- orthorhombic YbPtGe (space group Pnma), (010) surface plane, 8.7-Å-thick slab: r2SCAN+D3(BJ)-ATM E_surf 1.5 J m-2
- orthorhombic Cs2RbI3 (space group Immm), (100) surface plane, 5.3-Å-thick slab: HSE E_surf 0.1 J m-2